Computed values

CuZnSi₂O₆ (Cm)
functional: r²SCAN
remark: doubtful: it includes the strain energy of another functional's geometry
energy of mixing from ZnSiO3 and CuSiO3 in the Cm structure: 10.13 meV/atom